Computed values

Crystal & Symmetry & Case & Method & Transition level above valence band (+1/-1) [eV] & Transition level below conduction band (+1/-1) [eV] \\
\hline
Hg2P2Se6 & C2/c & bromine dopant on a selenium site, on the 8f position with (x, y, z) = (0.21, 0.11, 0.16) & DD-RSH-CAM & 1.47 & 0.67 \\